Sc3Ni2Ga9 (No. 71) by r2SCAN+rVV10 -> enthalpy of formation -0.56 eV atom⁻¹